Simulation summary

Formula  Space group  Theory  Bulk modulus B0 [GPa]
As2 Cu5 O10  P-1  r²SCAN+U  68